With G₀W₀@HSE06, we obtain for perovskite KVF3 (space group Pm-3m) a minimum spin-conserving direct band gap (HSE06+G0W0) of 5.91 eV, a splitting between majority- and minority-spin conduction band edges in HSE06-based G0W0 of 0.00 eV, a G₀W₀(HSE06) fundamental gap of 5.75 eV and a VBM exchange splitting ΔE$_{ex}$ (G₀W₀/HSE06) of 0.00 eV.
With G₀W₀@HSE06, we obtain for FeO (space group I4/mmm) a minimum spin-conserving direct band gap (HSE06+G0W0) of 2.82 eV, a splitting between majority- and minority-spin conduction band edges in HSE06-based G0W0 of 0.00 eV, a G₀W₀(HSE06) fundamental gap of 2.41 eV and a VBM exchange splitting ΔE$_{ex}$ (G₀W₀/HSE06) of 0.00 eV.
With G₀W₀@HSE06, we obtain for sodium iron trifluoride (space group Cmcm) a minimum spin-conserving direct band gap (HSE06+G0W0) of 6.23 eV, a splitting between majority- and minority-spin conduction band edges in HSE06-based G0W0 of 0.00 eV, a G₀W₀(HSE06) fundamental gap of 5.89 eV and a VBM exchange splitting ΔE$_{ex}$ (G₀W₀/HSE06) of 0.00 eV.
With G₀W₀@HSE06, we obtain for Fe5O7 (space group Cm) a minimum spin-conserving direct band gap (HSE06+G0W0) of 1.33 eV, a splitting between majority- and minority-spin conduction band edges in HSE06-based G0W0 of 0.00 eV, a G₀W₀(HSE06) fundamental gap of 0.78 eV and a VBM exchange splitting ΔE$_{ex}$ (G₀W₀/HSE06) of 1.82 eV.
Calculations on vanadium antimonate (space group I4$_{1}$md) with G₀W₀@HSE06 yield a minimum spin-conserving direct band gap (HSE06+G0W0) of 2.69 eV, a splitting between majority- and minority-spin conduction band edges in HSE06-based G0W0 of 0.26 eV, a G₀W₀(HSE06) fundamental gap of 2.10 eV and a VBM exchange splitting ΔE$_{ex}$ (G₀W₀/HSE06) of 2.19 eV.
With G₀W₀@HSE06, we obtain for Ni$_{5}$O$_{6}$ (space group C2/m) a minimum spin-conserving direct band gap (HSE06+G0W0) of 2.26 eV, a splitting between majority- and minority-spin conduction band edges in HSE06-based G0W0 of 0.20 eV, a G₀W₀(HSE06) fundamental gap of 1.82 eV and a VBM exchange splitting ΔE$_{ex}$ (G₀W₀/HSE06) of 0.13 eV.
Calculations on perovskite rubidium trifluoromanganate (space group Pm-3m) with G₀W₀@HSE06 yield a minimum spin-conserving direct band gap (HSE06+G0W0) of 7.87 eV, a splitting between majority- and minority-spin conduction band edges in HSE06-based G0W0 of 0.00 eV, a G₀W₀(HSE06) fundamental gap of 7.83 eV and a VBM exchange splitting ΔE$_{ex}$ (G₀W₀/HSE06) of 0.00 eV.
Calculations on chromium thiochloride (space group Pmmn) with G₀W₀@HSE06 yield a minimum spin-conserving direct band gap (HSE06+G0W0) of 2.74 eV, a splitting between majority- and minority-spin conduction band edges in HSE06-based G0W0 of 1.04 eV, a G₀W₀(HSE06) fundamental gap of 2.70 eV and a VBM exchange splitting ΔE$_{ex}$ (G₀W₀/HSE06) of 0.09 eV.
Calculations on AgCrF$_{6}$ (space group P-1) with G₀W₀@HSE06 yield a minimum spin-conserving direct band gap (HSE06+G0W0) of 3.95 eV, a splitting between majority- and minority-spin conduction band edges in HSE06-based G0W0 of 1.52 eV, a G₀W₀(HSE06) fundamental gap of 3.86 eV and a VBM exchange splitting ΔE$_{ex}$ (G₀W₀/HSE06) of 0.57 eV.
With G₀W₀@HSE06, we obtain for NiIBr (space group P6$_{3}$mc) a minimum spin-conserving direct band gap (HSE06+G0W0) of 3.60 eV, a splitting between majority- and minority-spin conduction band edges in HSE06-based G0W0 of 0.00 eV, a G₀W₀(HSE06) fundamental gap of 3.33 eV and a VBM exchange splitting ΔE$_{ex}$ (G₀W₀/HSE06) of 0.00 eV.
Calculations on MnO2 (space group I4/m) with G₀W₀@HSE06 yield a minimum spin-conserving direct band gap (HSE06+G0W0) of 3.31 eV, a splitting between majority- and minority-spin conduction band edges in HSE06-based G0W0 of 0.00 eV, a G₀W₀(HSE06) fundamental gap of 3.26 eV and a VBM exchange splitting ΔE$_{ex}$ (G₀W₀/HSE06) of 0.00 eV. In the lab, it shows a band gap of 1.3 eV (α).
Calculations on Li$_{2}$CoMn$_{3}$O$_{8}$ (space group R-3m) with G₀W₀@HSE06 yield a minimum spin-conserving direct band gap (HSE06+G0W0) of 2.11 eV, a splitting between majority- and minority-spin conduction band edges in HSE06-based G0W0 of 0.24 eV, a G₀W₀(HSE06) fundamental gap of 2.06 eV and a VBM exchange splitting ΔE$_{ex}$ (G₀W₀/HSE06) of 0.36 eV.
With G₀W₀@HSE06, we obtain for NiMnI$_{4}$ (space group R-3m) a minimum spin-conserving direct band gap (HSE06+G0W0) of 3.42 eV, a splitting between majority- and minority-spin conduction band edges in HSE06-based G0W0 of 0.76 eV, a G₀W₀(HSE06) fundamental gap of 3.25 eV and a VBM exchange splitting ΔE$_{ex}$ (G₀W₀/HSE06) of 0.21 eV.